DFT results

1. YPtBi (space group F-43m): r2SCAN+rVV10 width of the energy window where the principal components of Re ε differ in sign 0.00 eV, CIE 1976 a,b chroma 3, CIELAB L* 76, CIELAB red–green component 0.00, b* (yellowness/blueness) -3, planar-surface α_s 54 %
2. Zr2SeS2 (space group Cc): DFT (r2SCAN) width of the energy window where the principal components of Re ε differ in sign 0.44 eV, CIE 1976 a,b chroma 15, CIELAB L* 60, CIELAB red–green component 8, b* (yellowness/blueness) 13, minimum ħω_p over polarizations 2.39 eV
3. SrAl₆Si₄ (space group R3̄c): DFT (r2SCAN) width of the energy window where the principal components of Re ε differ in sign 0.00 eV, CIE 1976 a,b chroma 1, CIELAB L* 92, CIELAB red–green component -1, b* (yellowness/blueness) 1, minimum ħω_p over polarizations 4.05 eV
4. BaZn₁₃ (space group Fm3̄c): DFT (r2SCAN) width of the energy window where the principal components of Re ε differ in sign 0.00 eV, CIE 1976 a,b chroma 3, CIELAB L* 86, CIELAB red–green component 1, b* (yellowness/blueness) -2, minimum ħω_p over polarizations 3.56 eV
5. BaThTe2 (space group P63/mmc): DFT (r2SCAN) width of the energy window where the principal components of Re ε differ in sign 0.00 eV, CIE 1976 a,b chroma 19, CIELAB L* 54, CIELAB red–green component 1, b* (yellowness/blueness) 19, minimum ħω_p over polarizations 2.10 eV
6. HfSiS (space group P4/nmm): r2SCAN+rVV10 width of the energy window where the principal components of Re ε differ in sign 0.36 eV, CIE 1976 a,b chroma 2, CIELAB L* 71, CIELAB red–green component 0.00, b* (yellowness/blueness) 2, minimum ħω_p over polarizations 1.27 eV
7. MgNiSn (space group F4̄3m): DFT (r2SCAN) width of the energy window where the principal components of Re ε differ in sign 0.00 eV, CIE 1976 a,b chroma 13, CIELAB L* 77, CIELAB red–green component 4, b* (yellowness/blueness) 12, minimum ħω_p over polarizations 7.04 eV
8. Y₃H₂ (space group P6₃/mmc): r2SCAN+rVV10 width of the energy window where the principal components of Re ε differ in sign 0.00 eV, CIE 1976 a,b chroma 2, CIELAB L* 79, CIELAB red–green component 1, b* (yellowness/blueness) -1, minimum ħω_p over polarizations 1.75 eV
9. TiNbC (space group R3m): DFT (r2SCAN) width of the energy window where the principal components of Re ε differ in sign 0.00 eV, CIE 1976 a,b chroma 3, CIELAB L* 77, CIELAB red–green component -1, b* (yellowness/blueness) 3, minimum ħω_p over polarizations 4.21 eV
10. Th2RuI2 (space group P-3m1): DFT (r2SCAN) width of the energy window where the principal components of Re ε differ in sign 0.00 eV, CIE 1976 a,b chroma 7, CIELAB L* 67, CIELAB red–green component -4, b* (yellowness/blueness) 6, minimum ħω_p over polarizations 0.20 eV
11. Ba3Pt2Sb2 (space group R-3m): r2SCAN+rVV10 width of the energy window where the principal components of Re ε differ in sign 0.17 eV, CIE 1976 a,b chroma 8, CIELAB L* 63, CIELAB red–green component 6, b* (yellowness/blueness) 6, minimum ħω_p over polarizations 0.53 eV
12. AcTe (space group P6₃/mmc): DFT (r2SCAN) width of the energy window where the principal components of Re ε differ in sign 0.00 eV, CIE 1976 a,b chroma 50, CIELAB L* 62, CIELAB red–green component 14, b* (yellowness/blueness) 48, minimum ħω_p over polarizations 1.72 eV
13. YGaI (space group P-3m1): DFT (r2SCAN) width of the energy window where the principal components of Re ε differ in sign 0.00 eV, CIE 1976 a,b chroma 11, CIELAB L* 71, CIELAB red–green component 2, b* (yellowness/blueness) 10, planar-surface α_s 62 %
14. CaNi₂P₂ (space group I4/mmm): DFT (r2SCAN) width of the energy window where the principal components of Re ε differ in sign 0.00 eV, CIE 1976 a,b chroma 4, CIELAB L* 70, CIELAB red–green component 4, b* (yellowness/blueness) -2, minimum ħω_p over polarizations 4.36 eV
15. BaMg₄Si₂ (space group Cmmm): r2SCAN+rVV10 width of the energy window where the principal components of Re ε differ in sign 0.00 eV, CIE 1976 a,b chroma 2, CIELAB L* 81, CIELAB red–green component 0.00, b* (yellowness/blueness) -2, minimum ħω_p over polarizations 3.46 eV
16. CaAlB₄ (space group Cmmm): DFT (r2SCAN) width of the energy window where the principal components of Re ε differ in sign 0.00 eV, CIE 1976 a,b chroma 5, CIELAB L* 65, CIELAB red–green component 3, b* (yellowness/blueness) 4, minimum ħω_p over polarizations 2.69 eV
17. Sr₂CdAl₃ (space group R3̄m): DFT (r2SCAN) width of the energy window where the principal components of Re ε differ in sign 0.00 eV, CIE 1976 a,b chroma 3, CIELAB L* 81, CIELAB red–green component 3, b* (yellowness/blueness) 2, minimum ħω_p over polarizations 5.05 eV
18. YNiP (space group P6₃/mmc): DFT (r2SCAN) width of the energy window where the principal components of Re ε differ in sign 0.00 eV, CIE 1976 a,b chroma 10, CIELAB L* 68, CIELAB red–green component 7, b* (yellowness/blueness) 7, minimum ħω_p over polarizations 2.90 eV
19. Sc2Zr3S7 (space group P-1): DFT (r2SCAN) width of the energy window where the principal components of Re ε differ in sign 0.00 eV, CIE 1976 a,b chroma 20, CIELAB L* 49, CIELAB red–green component 20, b* (yellowness/blueness) 0.00, minimum ħω_p over polarizations 3.31 eV
20. CaCdIn₄Sn₂ (space group P4/mmm): DFT (r2SCAN) width of the energy window where the principal components of Re ε differ in sign 0.00 eV, CIE 1976 a,b chroma 0.00, CIELAB L* 93, CIELAB red–green component 0.00, b* (yellowness/blueness) 0.00, minimum ħω_p over polarizations 5.72 eV
21. D023 Cu₃Zn (space group I4/mmm): DFT (r2SCAN) width of the energy window where the principal components of Re ε differ in sign 0.00 eV, CIE 1976 a,b chroma 23, CIELAB L* 91, CIELAB red–green component 2, b* (yellowness/blueness) 23, minimum ħω_p over polarizations 7.34 eV
22. Ca₂PdSiC₆ (space group P6̄m2): DFT (r2SCAN) width of the energy window where the principal components of Re ε differ in sign 1.01 eV, CIE 1976 a,b chroma 27, CIELAB L* 79, CIELAB red–green component -5, b* (yellowness/blueness) 26, minimum ħω_p over polarizations 0.93 eV
23. Ac₂SnTe₄Se₃ (space group Cmcm): r2SCAN+rVV10 width of the energy window where the principal components of Re ε differ in sign 1.47 eV, CIE 1976 a,b chroma 7, CIELAB L* 71, CIELAB red–green component -7, b* (yellowness/blueness) 0.00, minimum ħω_p over polarizations 0.10 eV
24. BaZn₂Si₂ (space group I4/mmm): DFT (r2SCAN) width of the energy window where the principal components of Re ε differ in sign 0.00 eV, CIE 1976 a,b chroma 3, CIELAB L* 77, CIELAB red–green component 0.00, b* (yellowness/blueness) -3, minimum ħω_p over polarizations 3.16 eV
25. SrPt (space group Cmcm): DFT (r2SCAN) width of the energy window where the principal components of Re ε differ in sign 0.00 eV, CIE 1976 a,b chroma 6, CIELAB L* 70, CIELAB red–green component 3, b* (yellowness/blueness) -5, minimum ħω_p over polarizations 1.11 eV
26. PtCdSb (space group F4̄3m): DFT (r2SCAN) width of the energy window where the principal components of Re ε differ in sign 0.00 eV, CIE 1976 a,b chroma 9, CIELAB L* 70, CIELAB red–green component 1, b* (yellowness/blueness) -9, minimum ħω_p over polarizations 6.14 eV
27. tetragonal dimolybdenum boride: DFT (r2SCAN) width of the energy window where the principal components of Re ε differ in sign 0.00 eV, CIE 1976 a,b chroma 3, CIELAB L* 80, CIELAB red–green component -2, b* (yellowness/blueness) 2, minimum ħω_p over polarizations 5.57 eV
28. HfTa₁₅O₃₅ (space group Pm): DFT (r2SCAN) width of the energy window where the principal components of Re ε differ in sign 0.07 eV, CIE 1976 a,b chroma 2, CIELAB L* 47, CIELAB red–green component 1, b* (yellowness/blueness) -1, minimum ħω_p over polarizations 0.00 eV
29. YThSe₂ (space group R3̄m): DFT (r2SCAN) width of the energy window where the principal components of Re ε differ in sign 0.00 eV, CIE 1976 a,b chroma 16, CIELAB L* 75, CIELAB red–green component 9, b* (yellowness/blueness) 13, minimum ħω_p over polarizations 5.13 eV
30. Li₂ZnAl (space group Fm3̄m): DFT (r2SCAN) width of the energy window where the principal components of Re ε differ in sign 0.00 eV, CIE 1976 a,b chroma 9, CIELAB L* 88, CIELAB red–green component -4, b* (yellowness/blueness) -8, minimum ħω_p over polarizations 8.35 eV
31. Li₂PtGa₂ (space group R3̄m): r2SCAN+rVV10 width of the energy window where the principal components of Re ε differ in sign 0.00 eV, CIE 1976 a,b chroma 15, CIELAB L* 82, CIELAB red–green component -3, b* (yellowness/blueness) 15, minimum ħω_p over polarizations 5.65 eV
32. BaHg₂CdZn (space group P4/nmm): DFT (r2SCAN) width of the energy window where the principal components of Re ε differ in sign 0.00 eV, CIE 1976 a,b chroma 1, CIELAB L* 80, CIELAB red–green component -1, b* (yellowness/blueness) 0.00, minimum ħω_p over polarizations 4.07 eV